Q: What does DFT-PBE give for CsCl-type CsI (space group Pm-3m)?
A: The lattice constant a is 4.664 angstrom, the theoretical density is 4.251 g/cm^3 and the average nearest-neighbor distance ⟨dNN⟩ is 4.040 angstrom.
Experiment gives it a = 4.56 Å (CsCl type) and a density of 4.51 g/cm³ (CsCl type).